Simulation summary

r2SCAN+rVV10 predicts that an O atom (in C4H10O2Sb; bonded to C and Sb; accepting an H bond from O; one of 2 alike) of the adsorbed product of the step O-H* + Sb(OEt)3 → O-Sb(OEt)2* + EtOH on hydroxylated α-Al2O3(0001), with 15.3 bridging OH per nm² (coverage 0.73 per nm²) (remark: the product may have lower forms) has a bond length O-C of 1.43 Å, a bond length O-Sb of 2.01 Å, a hydrogen-bond length from H to its acceptor (accepted from O) of 1.76 Å and a height above the adsorbate-free surface's top heavy atom of 2.3 Å.
r2SCAN+rVV10 predicts that an O atom (in C3H7O; bonded to C, and to Hf of the surface) of the adsorbed product of the step Ti(OiPr)4 → Ti(OiPr)3* + OiPr* on clean (-111) face of HfO2 in the monoclinic phase (coverage = 0.76/nm2) (remark: the product may have lower forms) has a bond length O-C of 1.40 Å, a bond length O-Hf (to the surface) of 1.98 Å and a height above the adsorbate-free surface's top heavy atom of 1.2 Å.
r2SCAN+rVV10 gives an O atom (bonded to C) of intact adsorbed Co(CO)3(NO) on pristine molybdenum (110) substrate (coverage = 0.89/nm2) a bond length O-C of 1.14 Å and a height above the adsorbate-free surface's top heavy atom of 4.9 Å.
r2SCAN+rVV10 gives an O atom (in C5HF6O2; bonded to C, and to Zn of the surface) of reacted hexafluoroacetylacetone (enol) (split into C5HF6O2 (on Zn) and H (on O)) on hydroxylated wurtzite ZnO(10-10) slab with surface densities of 3.0 terminal OH, 3.0 bridging OH and 3.0 H2O per nm² (coverage = 0.75/nm2) (remark: other products may be lower) a bond length O-C of 1.26 Å, a bond length O-Zn (to the surface) of 2.19 Å and a height above the adsorbate-free surface's top heavy atom of 0.2 Å.